Crystal  Functional  Remark  Result
diamond(001) covered by YPd3  DFT (r2SCAN)  -  energy per unit interface area 4.12 J/m2
GaN–Nb0.9Si0.1O2.45 interface  r²SCAN with hybrid band edges  a learned potential made the glass  valence band offset Ev(GaN) − Ev(Nb0.9Si0.1O2.45) 1.164 eV